When monoclinic PtSe4Te (C2/m, no. 12) is calculated with r2SCAN+rVV10 shifted to the HSE06 gap, the 589 nm refractive index along an indicatrix axis inclined at 23° to a is 4.73, the real part of the refractive index for E ∥ b at 589 nm is 5.36 and the refractive index at 589 nm at 12° to the c axis is 5.28. We ran DFT-r2SCAN on ZrCu6Si2 (P4/mmm) and found that its unscreened Drude ħω_p is 5.10 eV, its minimum unscreened plasma energy over polarizations is 4.90 eV, its lowest plasmon excitation energy is 16.90 eV, its −Re(ε)/Im(ε) at a wavelength of 633 nm is 0.30, its total solar absorptance of an opaque surface is 36 % and its visible light transmittance of a 10 nm film is 31 %.